Computed values

PET-MAD-S 1.6 (machine-learned potential) predicts that a neutral Si vacancy in Y2Pt5Si2 (P4/mmm) (36-atom cell, from the pure elements) has a defect formation energy of 2.2 eV.
r²SCAN-L predicts that a neutral indium-on-aluminum antisite defect (InAl) in In3AlP2Sb2 (Fmm2) (pure-element reservoirs, 32-atom supercell) (remark: doubtful: it includes the strain energy of another functional's geometry) has a defect formation energy of 0.5 eV.
DFT-PBEsol predicts that a neutral tin-on-palladium antisite defect (SnPd) (next to 1 In, 4 Mn and 3 Sn) in Mn2Pd4InSn (R-3m) (pure-element reservoirs, 32-atom supercell) has a defect formation energy of 2.0 eV.
TM predicts that a neutral O interstitial in Ag14GaGe (Amm2) (32-atom cell, from the pure elements) (remark: doubtful: it includes the strain energy of another functional's geometry) has a defect formation energy of -1.1 eV.
MACE-MPA-0 (machine-learned potential) predicts that a neutral nitrogen-on-arsenic antisite defect (NAs) (site 1 of 2) in In4NAs2Sb (R3m) (pure-element reservoirs, 32-atom supercell) has a defect formation energy of 1.3 eV.
r²SCAN+SOC predicts that a neutral missing lanthanum atom (VLa) (12-fold site) in La5Ag2Sb (I4/mcm) (pure-element reservoirs, 32-atom supercell) (remark: doubtful: it includes the strain energy of another functional's geometry) has a defect formation energy of 1.3 eV.
DFT-r2SCAN gives a neutral Cs vacancy in Cs2N3Br (P4/mbm) (24-atom cell, from the pure elements) a defect formation energy of 4.4 eV.
PET-OMat-S (machine-learned potential) predicts that a neutral missing antimony atom (VSb) (site 2 of 2) in Sn2Sb2Te5 (Cm) (pure-element reservoirs, 36-atom supercell) has a defect formation energy of 0.9 eV.
HSE06+D3(BJ) predicts that a neutral missing hafnium atom (VHf) in HfSnS4 (C2/m) (pure-element reservoirs, 36-atom supercell) (remark: doubtful: it includes the strain energy of another functional's geometry) has a defect formation energy of 7.7 eV.
DFT-PBEsol predicts that a neutral missing carbon atom (VC) (next to 3 Si and 1 W) in WSi2C3 (P3m1) (pure-element reservoirs, 24-atom supercell) has a defect formation energy of 1.7 eV.
DFT-PBEsol predicts that a neutral As vacancy (site 2 of 3) in La2MnPt3As4 (P-4m2) (30-atom cell, from the pure elements) (remark: not the ground state) has a defect formation energy of 1.0 eV.
SevenNet-l3i5 (machine-learned potential) predicts that a neutral Rb vacancy in RbK2Bi (Fm-3m) (32-atom cell, from the pure elements) has a defect formation energy of 0.0 eV.
DFT-PBEsol predicts that a neutral Eu vacancy in Eu2Sn2O7 (Fd-3m) (44-atom cell, from the pure elements) has a defect formation energy of 11.0 eV.
N12 gives a neutral missing gallium atom (VGa) (next to 1 In and 3 S) in In4Ga4S3Se5 (P3m1) (pure-element reservoirs, 48-atom supercell) (remark: doubtful: it includes the strain energy of another functional's geometry) a defect formation energy of 2.2 eV.
PET-OMat-S (machine-learned potential) gives a neutral Ti-on-Al antisite in Ti6Al2N (P-3m1) (27-atom cell, from the pure elements) a defect formation energy of 1.3 eV.
MACE-MPA-0 (machine-learned potential) gives a neutral missing sulfur atom (VS) (site 2 of 6) in TaW2S6 (Cm) (pure-element reservoirs, 27-atom supercell) (remark: doubtful: it includes the strain energy of another functional's geometry) a defect formation energy of 2.7 eV.